Tersoff (force field) gives ordered Si0.5Ge0.5 (space group P-6m2) ((10-10)-plane biaxial strain: -2.4%) a cell volume per atom of 20.6 Å³/atom.
AM05 gives half-Heusler TiNiGe (space group F-43m) (at 12 GPa) a cell volume per atom of 13.6 Å³/atom.